Simulation summary

Crystal  Symmetry  System  Functional  Remark  Result
rock-salt magnesium monoxide  -  oxygen-site carbon (CO), M_tot = 3 μ_B at q = +1, M_tot = 2 μ_B at q = 0  HSE06  -  (+1/0) defect level above the top of the valence band 2.45 eV; (+1/0) defect level below the bottom of the conduction band 4.09 eV
non-crystalline In–Ga–Zn oxide with [In]:[Ga]:[Zn] = 5:1:6  -  Zn atom (bonded to 4 O; 2.75 Å from the defect) at interstitial H (charge +1; as a hydroxyl; nearest metals Zn at 2.4 Å, Ga at 2.6 Å, Zn at 2.6 Å, Zn at 2.7 Å and In at 2.8 Å)  r2SCAN  such values missed their lab check; a learned potential made the glass  ⁶⁷Zn quadrupolar coupling constant C_Q 21.2 MHz; quadrupolar asymmetry 0.67
zinc-blende gallium(III) antimonide  No. 216  gallium-vacancy pair (GaSb–VSb), most stable configuration of each charge state  r2SCAN  not checked against measurements  trace of the relaxation volume tensor for q = -1, E_F at the VBM -24.7 Å3; relaxation volume of the defect with charge -1, electron chemical potential at the CBM -47.3 Å3; min. slope of formation energy vs. (001) biaxial tensile strain across orientational variants of the defect, q = -1, E_F = VBM 58 meV/%; maximum dE_f/dε over defect orientations for biaxial tensile strain in the (001) plane, q = -1, E_F at the VBM 144 meV/%; lowest slope of formation energy vs. tensile strain among defect orientations, uniaxial stress along [110], charge -1, Fermi level at the valence band maximum 12 meV/%; max ∂E_form/∂ε for [110] uniaxial stress, tension positive, maximum taken over orientations, charge state q = -1, ε_F = VBM 128 meV/%
monoclinic hafnium(IV) oxide  No. 14  lanthanum-sulfur pair (LaHf–SO), charge 0, spin 1/2, on the O site with 3 Hf at a mean 2.08 Å, about C1 symmetry, nucleus: O with 3 Hf at 2.09 to 2.23 Å and 1 La at 2.42 Å, 3.01 Å from the atom with the most spin  HSE06  this charge is never the stable one  ¹⁷O HFC principal value A_ii (lowest in magnitude) -3.07 MHz; ¹⁷O principal hyperfine coupling constant (middle by magnitude) -3.08 MHz; ¹⁷O HFC principal value A_ii (greatest in magnitude) -14.3 MHz; core contribution to the ¹⁷O Fermi contact term 2.94 MHz
Ta₄N₅  No. 87  Cr impurity, element-rich limits at μ_i = μ_i(pure element) or where a vacancy formation energy reaches zero, other compounds neglected  optB86b-vdW on r²SCAN geometries  not checked against measurements; this route is in doubt  Q_int (equilibrium, Ta-rich, from the most stable site) 4.76 eV; Q_int (equilibrium, N-rich, from the most stable site) 6.78 eV
bare NiAl(110)  -  ordered monolayer of the phosphonic acid C4H11O3P (R-PO(OH)2 → RPO3* + H2, R = butyl), 4.33 molecules per nm², 1 per cell  rev-vdW-DF2  -  number of gauche torsions along the tails, N_g 0 per cell; number of adsorbate–surface bonds averaged over the molecules 4 per molecule; average distance from the adsorbate's O to the surface Al atoms it is bonded to 1.91 Å; adsorbate oxygen to surface nickel bond length 2.13 Å
gas-phase dissociative electron attachment e⁻ + MgCp(vinyl) → MgCp + C2H3⁻  -  -  B2GP-PLYP-D3(BJ)//ωB97X-D3(BJ)  not checked against measurements  thermochemical threshold at 0 K 2.47 eV
disilicon dinitride oxide (Si₂N₂O)  No. 36  silicon-site iron (FeSi), M_tot = 4 μ_B at q = 0, M_tot = 5 μ_B at q = -1  HISS  from an extrapolated curve; such barriers missed their lab check, and real ones can be far lower  classical barrier for hole capture at charge state -1 (configuration-coordinate diagram) 0.08 eV
reaction PtO(Cp)* → Pt(Cp)* + O* on Pt(111)  -  -  harmonic transition-state theory on RPBE//rev-vdW-DF2  -  log₁₀(k_−1/s⁻¹), reverse step, per site with θ = 1 for each reacting adsorbate, T = 300 °C 1.6
ordered Hf₀.₅Zr₀.₅O₂  No. 7  magnesium-tungsten pair (MgHf–WHf), ordered phase of the alloy, minimum-energy defect configuration at each q  r2SCAN  not checked against measurements  trace of the relaxation volume tensor for q = -1, E_F at the VBM -2.6 Å3; relaxation volume of the defect with charge -1, electron chemical potential at the CBM -4.7 Å3
OH-terminated α-cristobalite SiO₂(101) bearing 4.9 single Si–OH groups per square nanometer  -  surface O atom (bonded to Si, and to Si of the adsorbate; level with the adsorbate-free surface's top heavy atom) beside the adsorbed product of the step O-SiMe2(OMe)* + O3 → O-SiMe(OMe)(OOOMe)* (earlier: SiMe2(OMe)2 binds at O-H and loses OMe as MeOH), coverage 0.61 × 10¹⁴ cm⁻²  r²SCAN on r²SCAN+rVV10 geometries  the product may have lower forms  ground-state q_Bader(O) -1.63 e; Q_Bader of O (final state, incl. core-hole charge) -0.90 e
solid C10H30O11Si8 (SMILES C[Si]1(C)O[Si]2(C)O[Si]3(C)O[Si](C)(C)O[Si]4(C)O[Si](C)(O2)O[Si](C)(O1)O[Si](C)(O3)O4)  -  molecular crystal, space group Pnna, 8 formula units per primitive cell  r²SCAN+rVV10//rev-vdW-DF2  the same calculation in rev-vdW-DF2 missed its lab check on differences between like compounds  static sublimation energy without vibrational contributions 155.7 kJ mol⁻¹; Δ_subH at 298 K (approximated by static Δ_subE − 2RT) 150.7 kJ mol⁻¹
*CH₃C(O)₂CHC(CH₃)O → *CH₃C(O)₂CHC(CH₂)O + *H over Rh(100)  -  -  r²SCAN+rVV10//rev-vdW-DF2  not checked against measurements  Δ_rE for separately adsorbed species -0.64 eV
cleavage of H₂O* into OH* and H* on the (111) face of iridium predosed with 2.5 Me-amd per square nanometre  -  1.61 nm² cell, Me-amd: N,N'-dimethylacetamidinate  r²SCAN+rVV10//rev-vdW-DF2  the same calculation in rev-vdW-DF2 missed its lab check on clean surfaces' barriers; it binds differently on the clean surface; the clean surface's cell may differ in width  transition-state energy relative to that on the clean surface, both referenced to the gas phase -0.01 eV
(100) HfF₄ surface  -  reaction Hf(tfac)2* + F* + Htfac(g) → Hf(tfac)3* + HF(g) (tfac = trifluoroacetylacetonate) at a top Hf atom (originally bonded to 6 F), 1.52 nm² slab cell  ωB97M-V//r²SCAN+rVV10  not checked against measurements; a state may be metastable; crowded by its periodic images  ligand uptake energy (negative = exothermic) -0.18 eV
gaseous Co(acac)(OOH)  -  acac: acetylacetonate  PBE0-D3(BJ)//ωB97X-D3(BJ)  -  doublet–quartet gap, E_doublet − E_quartet 37.6 kJ mol⁻¹
Si diffusion along the coincidence interface of Cu(111) with Ru(0001)  -  13:12 interface supercell, azimuthal rotation 16.1°, misfit strain of -2.7% and -2.7% taken up by Ru  r2SCAN  this method missed its lab check; an idealized interface  energy penalty for substitutional occupancy by Si relative to its most stable state there 0.00 eV; relative energy of the substitutional Si–vacancy pair on Cu sites, referenced to the most stable Si state there 0.68 eV; interstitial or interstitialcy Si defect energy, with the most stable Si state there as zero 1.40 eV
acac_ad + H₂O₂_ad → Hacac_ad + OOH_ad on the (0001) surface of Co  -  Hacac: acetylacetone (enol), acac: acetylacetonate  optB88-vdW//rev-vdW-DF2  the same calculation in rev-vdW-DF2 missed its lab check; only an estimate, as no saddle converged; a reactant or product has no intact minimum; further bonds break past the saddle  barrier height from the separately adsorbed reactants 0.66 eV
amorphous In-Zn mixed oxide with a molar In-to-Zn ratio of 1:5  -  O atom (bonded to 2 In and 2 Zn; 2.75 Å from the defect) at an O vacancy holding one H (charge -1; as H on metal; the missing O was bonded to 1 In and 3 Zn; nearest metals Zn at 1.9 Å, Zn at 2.0 Å, Zn at 2.1 Å, In at 2.6 Å and Zn at 3.1 Å)  r2SCAN  not checked against measurements; a learned potential made the glass; metals trap two of the electrons, and in HSE06 such forms are almost never as stable as charge +1; without the cell's charged background, about 0.2 eV higher per unit of positive charge; with the core hole its sign may differ  O 1s binding energy shift without final-state effects, relative to the O average in the defect-free film -0.23 eV; O 1s binding energy shift in the initial-state approximation, relative to the same atom without the defect 0.00 eV
cubic dysprosium sesquioxide  -  boron at an interstitial site (Bᵢ)  r2SCAN  this charge state isn't settled  net atomic charge of B from Bader analysis, defect charge state -2 -0.59 e
wurtzite AlN  P63mc  O on N's site next to O on N's site, charge -1, spin 1/2, about C1 symmetry, nucleus: Al with 1 O at 1.91 Å and 3 N at 1.93 to 1.98 Å, with the most spin  HSE06  this charge is never the stable one; the isotropic part lacks core polarization  smallest-magnitude principal component of A(²⁷Al) 193 MHz; intermediate-magnitude principal component of A(²⁷Al) 193 MHz; largest-magnitude principal component of A(²⁷Al) 239 MHz
wurtzite AlN with Ga on 16.7% of the cation sites and Lu on 16.7% of the cation sites  -  stress-free, one quasi-random Al32Ga8Lu8N48 cell, lowest unconstrained path found for polarization reversal in 48 formula units  r²SCAN+rVV10  not checked against measurements  polarisation switching barrier 74.8 meV per formula unit
gaseous Rh(NH3)  -  name: amminerhodium  binary-encounter-Bethe (BEB) theory on G0W0 levels//ωB97X-D3(BJ)  not checked against measurements  Maxwellian electron-impact ionization rate coefficient at T_e = 2 eV 3.4e-15 m³/s; Maxwellian electron-impact ionization rate coefficient at T_e = 3 eV 1.3e-14 m³/s; Maxwellian electron-impact ionization rate coefficient at T_e = 5 eV 4.7e-14 m³/s; Maxwellian electron-impact ionization rate coefficient at T_e = 10 eV 1.5e-13 m³/s
single V atom on freestanding h-BN monolayer with a 21.8° tilt grain boundary of pentagon-heptagon (5-7) pairs containing N-N bonds  -  most stable binding configuration  r²SCAN+rVV10  -  height above the mid-plane of the sheet -1.95 Å; Bader charge of V 1.06 e; Hirshfeld spin moment of V 2.91 μ_B; total magnetization 3 μ_B; distance of closest approach between V and N atoms 1.86 Å
thermal ALD of RhSi on Si-terminated MnP-type RhSi(011) (axes b < a < c) from [RhCl(CO)2]2, then Si2H6  -  doses: 10 Pa for 2 s then 100 Pa for 10 s, with 5 s purges  a mean-field microkinetic model on rev-vdW-DF2 (worse than guessing on published processes)  this model missed its lab check; growth from the precursor alone may be false; the model has no sink for the precursor's carbon, so any that stays limits growth; some by-products' volatility is assumed; saturation is unsure, as dense layers rebuild the surface; unlimited, CVD-like growth from an endless supply of gas; the amount may depend on the film's assumed reach; the deposit may be partly another silicide or the metal  net areal density of Rh atoms added per cycle at 400 °C 40 atoms/nm²; net areal density of Si atoms added per cycle at 400 °C 54 atoms/nm²
clean (100) surface of silicon with p(2×2) ordering of buckled dimers  -  C atom (in C6H16NSi; bonded to H, 2 C and N; one of 2 alike) of reacted SiH3(NiPr2) (split into C6H16NSi (on Si) and H (on Si)), coverage 0.85 × 10¹⁴ cm⁻²  PBEsol ΔSCF on r²SCAN+rVV10 geometries  not checked against measurements; other products may be lower  core-level C 1s binding-energy shift (relative to C bonded to H, N and 2 C in gaseous SiH3(NiPr2)) -0.15 eV
amorphous In-Zn mixed oxide with a molar In-to-Zn ratio of 1:3  -  In atom (bonded to 4 O; to 5 O without the defect; 3.31 Å from the defect) at interstitial H (charge +1; as a hydroxyl; nearest metals Zn at 2.3 Å, Zn at 2.4 Å, Zn at 2.5 Å, Zn at 2.8 Å and In at 3.3 Å)  r2SCAN  such values missed their lab check, which had only other elements; a learned potential made the glass; includes a lasting rearrangement of the glass  ¹¹⁵In quadrupole coupling C_Q (eQV_zz/h) -241 MHz; quadrupolar asymmetry 0.80
H interstitial in amorphous Sn-Zn-O (Sn:Zn = 1:1)  -  H attached to Sn at a distance of 1.78 Å, q = -1, no O closer to H than the one at 2.58 Å  r2SCAN  a learned potential made the glass; this method's wavenumbers just missed their lab check  largest harmonic wavenumber of the hydrogen vibrations 1676 cm^-1; Bader charge of H -0.43 e
TaF₅ adsorbed on the Si-terminated TaSi₂(101̄2) surface pre-covered by 13.8 H nm⁻²  -  slab cell with a surface area of 1.53 nm²  r²SCAN+rVV10//rev-vdW-DF2  the same calculation in rev-vdW-DF2 missed its lab check on clean surfaces  adsorption energy, with more negative values meaning stronger binding -0.68 eV
monoclinic ZrO2  P21/c  As on O's site, on the O site with 4 Zr neighbours at a mean 2.21 Å, net spin 0 μB at charge +3 and 1 μB at charge +2, in a metastable form at charge +2  HISS  it has rearranged away from the named sites; one charge is never the lowest (negative U); from an extrapolated curve; such values missed their lab check  ΔE_rel at q = +2, initial geometry q = +3 0.87 eV; Huang–Rhys factor for lattice relaxation after the charge-state change +3 → +2, evaluated in charge state +2 18
Pca2₁ HfO₂ with La on 6.25% and W on 3.12% of the cation sites  -  at zero stress, single quasirandom Hf₂₉La₂WO₆₄ supercell without domain walls, tensor axes: 1 long axis, 3 along P (P = 0 in fluorite)  r²SCAN+rVV10  not checked against measurements  elastic constant C11 354 GPa; elastic constant C22 391 GPa; elastic constant C33 376 GPa; elastic constant C23 131 GPa; elastic constant C13 108 GPa; elastic constant C12 142 GPa
bare cubic TaN(100), distorted  -  surface Ta atom (bonded to 5 N, and to N of the adsorbate; level with the adsorbate-free surface's top heavy atom) beside adsorbed atomic N, coverage 0.65 per nm²  RPBE ΔSCF on r²SCAN+rVV10 geometries  its lab check passed, but had no case like this; the thin slab distorts; the surface is metastable, as it has a lower form; the slab is probably too thin, so it may be 0.4 eV off; its calibration, in a metal, may not carry over; a bond of the surface opens  binding energy of the Ta 4f7/2 photoemission line (zero at the Fermi level, calibrated using one measured line) 22.90 eV